Computed values

compound & space group & case & theory & result & observed \\
\hline
magnesium heptaboride (MgB$_{7}$) & Imma & Ag$_\text{i}$ center & the study of a defect (r²SCAN, against HSE06's band edges) & defect formation energy for a midgap Fermi level, minimized over the allowed atomic chemical potentials 3.50 eV; energy to form the interstitial from its elemental reservoir at a mid-gap Fermi level 3.50 eV & - \\
AuAl31O48 & R3 & - & r²SCAN & bulk modulus 252 GPa & - \\
AgInSnS$_{4}$ & Imma & - & r²SCAN & magnetization M 0.00 Bohr magnetons per atom & - \\
Ba$_{15}$HfZr$_{4}$Ti$_{12}$O$_{48}$ & P1 & - & r²SCAN & shear modulus of elasticity 81 GPa; E-modulus 201 GPa & - \\
Ni$_{2}$ZrGe(10$\bar{1}$2) surface & P6$_{3}$/mmc & - & r²SCAN & adsorption energy of intact H$_{2}$O (r²SCAN) -1.14 eV & - \\
germanium diselenide (GeSe$_{2}$) & P4$_{2}$/nmc & - & HSE06+D3 & calculated minimum direct energy gap 1.25 eV; calculated energy gap including spin-orbit interaction 1.12 eV; theoretical density 5.21 g/cm3; energy relative to competing phases 20 meV/atom & GeSe2 (P21/c): band gap = 2.5 eV (crystalline); GeSe2 (amorphous): optical gap = 2.2 eV (optical absorption); GeSe2 (layered, α-GeS2 type, P21/c): density = 4.39 g/cm³ \\
Y$_{10}$C$_{3}$Bi$_{4}$ & I4/mmm & - & r²SCAN & average volume per atom 24.9 Å^3/atom & - \\
BeHf6N4 & Cmcm & (130) surface & RPBE & RPBE-calculated oxygen adsorption energy ΔE_O* -2.923 eV & - \\